## α-quartz SiO2 (P3221), interstitial C, charge -1, spin 1/2, about C1 symmetry, nucleus: O with 1 C at 1.33 Å and 1 Si at 1.84 Å, part of the defect, 1.33 Å from the atom with the most spin
r2SCAN on HSE06 geometries results
remark: the sign means little, as η is near 1
¹⁷O nuclear quadrupole coupling e²Qq/h: -9.45 MHz

## monoclinic HfO2 (P21/c), S on O's site, charge +3, spin 1/2, on the O site with 3 Hf at a mean 2.08 Å, about C1 symmetry, nucleus: O with 1 S at 1.98 Å and 3 Hf at 2.12 to 2.20 Å, 1.98 Å from the atom with the most spin
r2SCAN on HSE06 geometries results
remark: this charge is never the stable one
¹⁷O nuclear quadrupole coupling e²Qq/h: -4.86 MHz
∫(ρ↑ − ρ↓) dV over the atom's Voronoi cell: 0.141 electrons